Computed values

According to PBE0-D3(BJ)/SMD//B3LYP-D4, the aqueous cleavage of the Zr-N bond of ZrF3-NHZr(OH)3 (a cluster model of the oxidised surface of a nitride of Zr) by HCl (3 further explicit waters, etchant at 1 mol/L, its parts already together, a path on which the metal first binds the new group) (remark: this method missed its lab check; the change with temperature is unreliable; the metal has fewer neighbors than in many solids, so may react far more easily than its film; the metal may hold too few waters; ωB97M-V's barriers on metals are below measured ones; forms with a further bridge, which can be much lower, were left out) has a log10 of the Eyring rate per bond in s⁻¹ (80 °C, 1 mol/L of preassociated etchant) of 4.3.
At the PBE0-D3(BJ)/SMD//B3LYP-D4 level, the aqueous cleavage of the Si-N bond of Si(CH3)3-NHSiH3 (a cluster model of SiCN) by water (3 further explicit waters, in pure water, direct path with no adduct) (remark: this method missed its lab check; the change with temperature is unreliable; ωB97M-V's Si-N barriers are far below those from measured etch rates) shows a log10 of the Eyring rate per bond in s⁻¹ (80 °C, in pure water) of -6.5 and a log10 of the Eyring rate per bond in s⁻¹ (160 °C, in pure water) of -4.5.
According to r2SCAN-D4/SMD//B3LYP-D4, the oxidation of the Ge–Ge bond in the germanium cluster model GeH2(OH)–GeH3 by peracetic acid in aqueous solution (3 further explicit waters, etchant at 1 mol/L, multistep oxidation) (remark: this method missed its lab check; the change with temperature is unreliable; B3LYP-D4 and ωB97M-V disagree, so the saddle may be misplaced; ωB97M-V's barriers for Ge and SiGe are far above those from measured etch rates) has a log10 of the Eyring rate per bond in s⁻¹ (80 °C, 1 mol/L of etchant) of 1.8.
At the ωB97M-V/C-PCM//B3LYP-D4 level, OH⁻-induced splitting of SiF3-OSi(OSiH3)3 (SiO2 model cluster) at its Si–O bond under aqueous conditions (3 further explicit waters, etchant at 1 mol/L, associative path) (remark: this method missed its lab check; the change with temperature is unreliable) shows a log10 of the Eyring rate per bond in s⁻¹ (80 °C, 1 mol/L of etchant) of 1.4.